Computed values

According to r2SCAN+rVV10, a freestanding Hf₀.₅Zr₀.₅O₂ membrane with (011) faces and 8 cation layers, derived from the polar oIII polymorph (Pca2_1) (spontaneous polarization along c, Hf/Zr/Hf/Zr plane sequence, top and bottom surfaces each with 1 NH₃ added per 37 Å²) (remark: not checked against measurements; it may have no barrier to the lower form; only metastable) has a projection of the mid-slab polar displacement onto its bulk direction, normalized by the bulk magnitude of 65 %, a magnitude of the in-plane relative cation–anion displacement in the middle of the slab of 0.197 Å and a u_cation − u_anion at the slab center, projected on the normal pointing to the positive face of 0.067 Å.